Calculated properties

DFT-PBEsol predicts that trigonal ordered Hf0.5Zr0.5N (space group #164) has a volumetric mass density of 10.69 g/cc and an average nearest-neighbor distance of 2.256 Å.
r2SCAN+rVV10 gives rhombohedral Ge2BiSbSe5 (space group #160) a volumetric mass density of 6.164 g/cc, an average nearest-neighbor distance of 2.744 Å, a unit cell dimension a of 3.985 Å and a cell length c of 51.17 Å.